Calculated properties

crystal  symmetry  case  theory  remark  result
Co20Al3B6  Fm-3m  -  r²SCAN+DMFT at 600 K with a fixed double counting  -  minimum of the magnetic-ion character at the VBM and at the CBM (DMFT, 0 if gapless or if the gap is set by a wide band) 0.00 %; DMFT average long-lived local moment per Co atom 0.35 μB
KSrGeNbO6  P4/nmm  -  DFT (r2SCAN)  -  incompressibility 193 GPa
Co3(BO3)2  Pnnm  -  r²SCAN+U  -  incompressibility 154 GPa
Zr2FeMnY2Ca2O12  Cc  -  DFT (r2SCAN)  -  total magnetic moment per atom 0.0 Bohr magnetons per atom
Ba10P6O24S  P-3  -  DFT (r2SCAN)  -  enthalpy of formation -3.1 eV per atom
CuF  Fm-3m  -  DFT (r2SCAN)  the magnetic order is undecided  total magnetic moment per atom 0.0 Bohr magnetons per atom
WIrO6  R-3  -  r²SCAN+U  -  maximum atomic magnetic moment μ_max 0.63 μB; magnetization 0.00 T; absolute value of the spin polarization at E_F 0.00 %; lowest energy among non-FM spin configurations, referenced to FM -83 meV per magnetic atom
V2CuS4  F-43m  -  DFT (PBEsol)  -  enthalpy of formation -0.8 eV per atom
AlMgPO  Cmc2_1  -  r²SCAN+rVV10  -  computed bandgap energy 2.7 eV
Mo2O5  C2/c  -  hybrid DFT (HSE06)  -  average volume per atom 15 A^3/atom
VAsO4F  P2_12_12_1  -  r²SCAN+U+rVV10  -  maximum atomic magnetic moment μ_max 0.77 μB; magnetization 0.12 T; lowest energy among non-FM spin configurations, referenced to FM 1 meV per magnetic atom
Mg2AsN3  Cmc21  -  hybrid DFT (HSE06)  -  total magnetic moment per atom 0.0 Bohr magnetons per atom
rock-salt MgSe  Fm-3m  -  r²SCAN, quasi-harmonic to first order  -  α_V/3 at room temperature (r2SCAN) 17.4 10⁻⁶/K; linear thermal expansivity α averaged from 300 K to 1000 K using the r2SCAN meta-GGA 18.1 10⁻⁶/K; r2SCAN Grüneisen parameter γ at room temperature 1.78; thermal pressure coefficient αK_T at room temperature calculated with r²SCAN 3.37 MPa/K
SnPb3Te4  P4/mmm  -  r²SCAN+rVV10  -  total magnetic moment per atom 0.0 Bohr magnetons per atom
Y2TaO5  Immm  -  DFT (r2SCAN)  -  maximum atomic magnetic moment μ_max 0.07 μB; magnetization 0.00 T; absolute value of the spin polarization at E_F 0.00 %
SnRuFeMn  I-4m2  -  DFT (r2SCAN)  -  total magnetic moment per atom 0.0 Bohr magnetons per atom
OsCa3LiO6  R-3c  transition: Néel  r²SCAN fit to orders, Monte Carlo  -  T_N (fit to magnetic configurations) 123 K
TiSi2O5  Immm  -  r²SCAN+U  -  average volume per atom 14 A^3/atom
V4GaO10  C2/m  -  DFT (r2SCAN)  -  volumetric mass density 3.72 g cm⁻³; formation energy ΔE_cp relative to the most competing phases 192 meV/atom; atomisation energy per atom 5.65 eV per atom; density of states at the Fermi level 0.14 per eV per atom
TaFeAl2  P-1  -  DFT (r2SCAN)  -  maximum atomic magnetic moment μ_max 2.41 μB; magnetization 0.00 T; absolute value of the spin polarization at E_F 0.00 %; lowest energy among non-FM spin configurations, referenced to FM -14 meV per magnetic atom
TcSnBa2O6  P4/mmm  transition: Néel  HSE06 fit to orders, Monte Carlo  -  T_N from exchange constants fitted to HSE06 energies of spin configurations 615 K
NaCaGd2Y3O5Br2Cl4  Cm  -  DFT (r2SCAN)  -  incompressibility 32 GPa
Cu5Si3  P1  no spin  DFT (r2SCAN)  -  enthalpy of formation 0.1 eV per atom
CdMg2SeS2  Cmc2_1  -  hybrid DFT (HSE06)  -  computed direct band gap 3.44 eV